crystal; symmetry; case; theory; remark; result
amorphous In-Ga-Zn oxide (In:Ga:Zn = 2:1:2); -; In atom (bonded to 6 O at 2.15 to 2.41 Å), defect-free, quenched sample 7; HSE06 on r2SCAN geometries; "such values missed their lab check, which had only other elements; a learned potential made the glass; the sign means little, as η is near 1"; nuclear quadrupole interaction constant C_Q(¹¹⁵In) 158 MHz
[Bi(H₃SiO₄)₂(H₂O)₃]+ (solvent: water); -; "roughly square pyramidal, singlet, ligand bound by 2 O, protonated at O ×6; ligand, in any protonation state: silicate"; B3LYP-D4/C-PCM with no outer waters; -; "O–H bond length of the H with the most positive partial charge 0.973 Å; zero-point energy correction 442.2 kJ mol⁻¹; CN of Bi 5"
ordered In₀.₂₅Al₀.₇₅P; P4̄3m; zinc replacing indium, ordered alloy, chemical potentials referenced to the elemental phases; rev-vdW-DF2 with HSE06 band edges; not checked against measurements; "formation energy for EF in the middle of the band gap 0.03 eV; most stable charge state with the Fermi level at midgap -1 e"
amorphous InGaZnO_x (In/Ga/Zn molar ratio 1/4/1); -; "In atom (bonded to 5 O; to 6 O without the defect; 2.52 Å from the defect) at an O vacancy holding one H (charge -1; as H on metal; the missing O was bonded to 1 In and 3 Ga; nearest metals Ga at 1.8 Å, Ga at 2.0 Å, In at 2.5 Å, Ga at 2.5 Å and Ga at 3.1 Å)"; LAK on r2SCAN geometries; "such values missed their lab check, which had only other elements; a learned potential made the glass; metals trap two of the electrons, and in HSE06 such forms are almost never as stable as charge +1"; nuclear quadrupole interaction constant C_Q(¹¹⁵In) 195 MHz